Calculated properties

- rhombohedral Cs2Ba2Mg3(CO3)6 in R-3: HSE06+D3 formation energy -2.2 eV per atom
- trigonal YOF, (0001) face: r2SCAN+rVV10 surface energy 0.7 J/m²
- tetragonal KLaSbH in P4/nmm, (001) face: r2SCAN+rVV10 surface energy 0.2 J/m²
- ZnSiSb2 in I-42d: DFT-r2SCAN density 5.10 g/cm³, energy above competing phases 45 meV/atom, cohesive energy 2.84 eV/atom
- trigonal MgAs2O6 in P-31m: DFT-PBEsol density 4.95 g/cm³
- GeH2Me(NMe2), 100 °C: B3LYP-D3(BJ) saddle energies with OrbMol vibrations in transition-state theory and a hole-coating simulation log10 of the exposure that coats the hole, in Pa·s 2.42
- Zr2Ni in Cmcm, (001) surface, no spin: DFT-r2SCAN work function 3.8 eV
- rhombohedral YCuTe2 in R-3m: DFT-r2SCAN density 6.33 g/cm³, cohesive energy 4.02 eV/atom
- tetragonal NdRh2As2 in P4/nmm: DFT-r2SCAN formation energy -1.0 eV per atom
- CoNbO4 in C2/m: r2SCAN+U formation energy -2.2 eV per atom
- NaCl·H2O in Pmma: r2SCAN+rVV10 formation energy -1.5 eV per atom
- cubic Cd4B6O12Te in I-43m: DFT-r2SCAN formation energy -2.1 eV per atom
- cubic Cs3TlCl4 in Im-3m: DD-RSH-CAM with spin-orbit coupling computed excess of the least direct gap over the band gap by DD-RSH-CAM 0.00 eV
- monoclinic Na2ZnGeO4 in Pc: DFT-r2SCAN formation energy -1.9 eV per atom
- trigonal SrBi2O6 in P-31m: DFT-HSE06 computed band gap 2.8 eV [expt.: optical gap 2.0 eV (diffuse reflectance)]
- tetragonal HfCu4Al8 in I4/mmm: DFT-r2SCAN formation energy -0.3 eV per atom
- orthorhombic HfNAt in Pmmn: r2SCAN+D4 density 8.86 g/cm³, energy above competing phases -100 meV/atom
- tetragonal Zr3Hg2H4 in I4/mmm, (105) face: r2SCAN+rVV10 work function 4.2 eV
- D022 HfAl3, (001) face: DFT-PBE surface energy 1.8 J/m²
- tetragonal SrSiF6 in P4_2/mcm: DFT-r2SCAN volume 13 Å³ per atom
- Rb2PdTe2 in Immm: r2SCAN+rVV10 net magnetic moment 0.0 μB per atom
- orthorhombic La9InN6 in Cmmm: DFT-PBE net magnetic moment 0.0 μB per atom
- trigonal Bi2ZnO6 in P-31m: DFT-HSE06 computed band gap 1.1 eV [expt.: Bi2ZnO6 (P42/mnm): band gap 1.8 eV (approximate, n-type conducting)]
- monoclinic AuSe in C2/m: r2SCAN+D4 net magnetic moment 0.0 μB per atom
- monoclinic CsPb5F11 in Cm: DFT-r2SCAN net magnetic moment 0.0 μB per atom
- rhombohedral ScAlCO in R-3m: r2SCAN+rVV10 density 3.54 g/cm³, energy above competing phases 170 meV/atom, cohesive energy 6.42 eV/atom
- indium in the (001) face of silicon at −1 percent strain with the chlorine chemical potential set to Δμ = −0.56 eV: r2SCAN surface energy 0.992 J/m², clearing potential -0.986 eV, distance to a phase boundary 0.43 eV
- rock-salt ScAs, (100) face: r2SCAN+rVV10 surface energy 0.9 J/m²
- hexagonal GdNbB4 in P6/mmm: DFT-r2SCAN volume 11 Å³ per atom
- SiO2: α-quartz with 1 C, 2 O and 1 H added, and 1 Si removed, in charge state +1, structure bed52e: PBEsol energy from the start -1.01 eV
- BOCl in P21/c: r2SCAN+D4 net magnetic moment 0.0 μB per atom
- rhombohedral Ti3Ru4PtGe2 in R-3m: DFT-r2SCAN density 10.36 g/cm³, energy above competing phases 140 meV/atom, cohesive energy 5.95 eV/atom, states at Fermi level 0.59 per eV per atom